Task: estimate the PBEsol result for Ga2Cu3Pt2 in R3m, rhombohedral.
Answer: mean density of states in a window of roughly ±0.2 eV centred on EF 0.405 states/eV per atom

Q: What does PBEsol give for Al2Ga2P3Sb in R3m, rhombohedral?
A: The formation energy is -0.3 eV/atom.

Q: What does MACE-MPA-0 (machine-learned potential) give for Al3Ga2O8 in C2/m, monoclinic (under uniaxial strain of -0.5% in the [100] direction)?
A: The energy difference ΔE with respect to the unstrained lattice is 0.126 meV/atom and the longitudinal stress in uniaxial tension (+) or compression (−) is -0.797 GPa.

Q: What does r2SCAN give for Cu2SrO2 in I41/amd, tetragonal (+1% (110) biaxial strain)?
A: The cell volume per atom is 15 Å³/atom.

Task: estimate the AM05+U+SOC result for VCsCl3 in P63/mmc, hexagonal (+1.5% (0001) biaxial strain) (remark: doubtful).
Answer: maximum local spin moment 2.694 Bohr magnetons
In the lab, unstrained VCsCl3 (CsNiCl3 type, P63/mmc) shows an ordered moment of 1.9 μB (single crystal, for V, extrapolated to 0 K).

Task: estimate the PBEsol result for Ge3Si6C in R3m, rhombohedral (-1% (0001) biaxial strain).
Answer: mean density of states in a window of roughly ±0.2 eV centred on EF 0.102 states/eV per atom, energy difference ΔE with respect to the unstrained lattice 2.337 meV/atom and average in-plane stress (tensile positive) -1.950 GPa

Task: estimate the HSE12s result for Ca8Te3SeCl8 in C2/m, monoclinic.
Answer: computed minimum direct band gap 2.444 eV

Task: estimate the r2SCAN result for PdCsO6I in P312, trigonal (remark: doubtful).
Answer: hole eff. mass (directional harmonic avg.) 3.952 m0

Q: What does HSEsol give for MoRb4S4 in P-43m, cubic?
A: The computed VBM–CBM gap is 1.5 eV.

Q: What does r2SCAN+SOC give for Hf5Sb4 in P63/mcm, hexagonal?
A: The mean density of states in a window of roughly ±0.4 eV centred on EF is 0.520 states/eV per atom.

Task: estimate the PET-OMAD-S (machine-learned potential) result for Pd18Ta2Cd3Zn in I4mm, tetragonal.
Answer: formation energy -0.4 eV/atom

Q: What does TM give for Ti3MoSi2 in Fmm2 (remark: doubtful: it includes the strain energy of another functional's geometry)?
A: The formation energy is -0.7 eV/atom.